{"formula": "benzene adsorbed on Mo(110), with half a layer of O in threefold hollows (2×1)", "case": "coverage 0.89 per nm², intact", "xc": "rev-vdW-DF2", "remark": "not checked against measurements", "adsorption energy, negative when adsorption is favourable [eV]": -0.61}
{"formula": "TiBr4 on clean NiAl(110)", "case": "coverage 1.08 per nm², intact", "xc": "vdW-DF2", "remark": "the same calculation in r2SCAN+rVV10 missed its lab check", "adsorption energy, negative when adsorption is favourable [eV]": -0.68}